Simulation summary

compound; space group; theory; density of states N(E) averaged over approximately EF ± 0.4 eV [states/eV per atom]
orthorhombic AgLa6Mg5; Cmmm; GGA-PBEsol; 1.016